First-principles data

DFT (r2SCAN) gives MgNiIn3 (P21/m) a Bader partial charge averaged over Mg sites of 1.46 e, a Bader partial charge averaged over Ni sites of -0.90 e and a Bader partial charge averaged over In sites of -0.19 e.
DFT (r2SCAN) predicts that Rh2MgGe (Fm-3m) has a plasma frequency ωp of 4.42 eV, a vF,rms of 6.36 ×10⁵ m/s and a bulk resistivity × electron mean free path of 18.2 ×10⁻¹⁶ Ω m².
DFT (r2SCAN) predicts that CoRbCs2H6 (Fm-3m) has a dE_g/dP of 89.7 meV/GPa, a calculated bandgap volume deformation potential αV of -2.16 eV, a calculated derivative of the smallest direct gap with respect to ln V of -2.35 eV and a modulus of hydrostatic compression of 24.1 GPa.
DFT (r2SCAN) gives RuNdGe (P4/nmm) a Bader partial charge averaged over Nd sites of 1.36 e, a Bader partial charge averaged over Ru sites of -0.70 e and a Bader partial charge averaged over Ge sites of -0.65 e.
DFT (r2SCAN) predicts that ZrZnTe2 (Amm2) has an average Bader volume of Zn of 15.5 Å³, an average Bader volume of Zr of 15.9 Å³ and an average Bader volume of Te of 32.2 Å³.
DFT (r2SCAN) predicts that scheelite-type TcNaO4 has an n-type DOS effective mass of 3.0 m_0, an effective conduction band density of states (300 K) of 1.3e+20 cm^-3, a gap to the next-higher conduction band of 0.24 eV, a valence-band hole effective mass of 4.3 m_0, a hole density-of-states effective mass of 7.8 m_0 and a VB effective density of states at 300 K of 5.5e+20 cm^-3.
DFT (r2SCAN) predicts that NbTiHf (C2/m) has a Ti quadrupolar coupling constant CQ (absolute value) of 11.0 MHz, a highest nuclear quadrupole resonance frequency of titanium of 2.27 MHz, a Nb-site Vzz of -6.21 ×10²¹ V/m², an electric field gradient asymmetry η at the niobium nucleus of 0.31, a Nb quadrupolar coupling constant CQ (absolute value) of 48.1 MHz and a highest nuclear quadrupole resonance frequency of niobium of 7.95 MHz.
DFT (r2SCAN) gives Nb2TiB6 (P6/mmm) a worst-axis resistivity scaling figure of merit ρ0 × λ of 9.10 ×10⁻¹⁶ Ω m².
DFT (r2SCAN) gives Zn4MgSc2Y (R-3m) a real part of the relative permittivity at 633 nm of 0.89 and an imaginary relative permittivity (2nk) at 633 nm of 18.
DFT (r2SCAN) predicts that Cu3Sc (Pmmn) has a Bader partial charge averaged over Sc sites of 1.56 e and a Bader partial charge averaged over Cu sites of -0.52 e.
DFT (r2SCAN) predicts that Al3AgMg2 (R-3m) has a worst-axis resistivity scaling figure of merit ρ0 × λ of 15.3 ×10⁻¹⁶ Ω m².
DFT (r2SCAN) predicts that PuMgRa2O6 (Fm-3m) has a mean atomic volume of 15.2 Å^3/atom.
r2SCAN+rVV10 predicts that La4SbAs3 (Pmmm) has a number of electrons in occupied 5d states per La atom of 1.9, a number of electrons in occupied 4f states per La atom of 0.2, an occupied La 4f band center relative to the Fermi level of -1.17 eV, a number of electrons in occupied 5s states per Sb atom of 1.5, an occupied Sb 5s band center relative to the Fermi level of -8.35 eV and a number of electrons in occupied 5p states per Sb atom of 3.8.
DFT (r2SCAN) predicts that CrCo (Cm) has a N_3d(EF) of Cr in states/(eV·Cr atom) of 0.99 and a N_3d(EF) of Co in states/(eV·Co atom) of 1.02.
DFT (r2SCAN) predicts that Pt2RhNi9 (P4/mmm) has a DOS at the Fermi level of 1.19 per eV per atom.
r2SCAN+rVV10 predicts that Bi5Se5S2 (C2/m) has an interband imaginary permittivity ε″ at 0.5 eV of 17, an interband imaginary permittivity ε″ at 0.75 eV of 14, an interband imaginary permittivity ε″ at 1 eV of 6.4, an interband imaginary permittivity ε″ at 1.25 eV of 2.8, an interband imaginary permittivity ε″ at 1.5 eV of 3.2 and an interband imaginary permittivity ε″ at 2 eV of 14.